DFT results

With ωB97M-V//ωB97X-D3(BJ), we obtain for dissociative electron attachment to gas-phase NbBr producing Nb⁻ and Br (remark: not checked against measurements; includes a large, rough spin-orbit shift; an atom's spin-orbit lowering may be too small) a thermodynamic threshold (T = 0 K) of 3.13 eV.
Calculations on the electron-attachment-induced fragmentation of vapor-phase POF into PO⁻ and neutral F with PBE0-D3(BJ)//ωB97X-D3(BJ) (remark: not checked against measurements) yield a thermodynamic threshold (T = 0 K) of 4.24 eV.